Computed values

Within PBE0-D3(BJ)//ωB97X-D3(BJ), gaseous PCl2(NiPr2) (name: dichloro(diisopropylamino)phosphine) (remark: not checked against measurements; the ion is at best metastable) is found to have an adiabatic ionisation energy of 8.17 eV.
Within CCSD(T)//ωB97X-D3(BJ), gaseous AlCl2(NHtBu) (name: (tert-butylamido)dichloroaluminium) (remark: not checked against measurements) is found to have an adiabatic ionisation energy of 8.74 eV, an adiabatic electron affinity E_ea of 0.70 eV and a VDE (anion) of 2.01 eV.
Within ωB97M-V//ωB97X-D3(BJ), gaseous P(NHtBu)2 (name: bis(tert-butylamido)phosphorus) (remark: not checked against measurements) is found to have an adiabatic ionisation energy of 5.11 eV.
gaseous FeCl(CO)3 (name: tricarbonylchloroiron) was studied in CCSD(T)//ωB97X-D3(BJ) (remark: not checked against measurements; a large triples correction; a ground state's spin is unsure), where its adiabatic ionisation energy equals 7.79 eV.
Within ωB97M-V//ωB97X-D3(BJ), gaseous Te(NEt2) (name: (diethylamido)tellurium) (remark: not checked against measurements; a ground state's spin is unsure; spin-contaminated) is found to have an adiabatic ionisation energy of 7.33 eV.
gaseous TiCl2(hmds) (name: (bis(trimethylsilyl)amido)dichlorotitanium) was studied in ωB97M-V//ωB97X-D3(BJ) (remark: not checked against measurements), where its adiabatic IP (cation undergoes rearrangement) equals 6.76 eV.
Within CCSD(T)//ωB97X-D3(BJ), gaseous dmap (name: 1-dimethylamino-2-propoxyl radical) (remark: not checked against measurements) is found to have an adiabatic IP (cation undergoes rearrangement) of 4.25 eV.